First-principles data

Hg3Ga2I2 [P2/m] / HSE06 / computed Eg^SOC 0.00 eV
La3Ni2Ru2P4 [P-3m1] / r²SCAN / DOS at the Fermi level 0.65 per eV per atom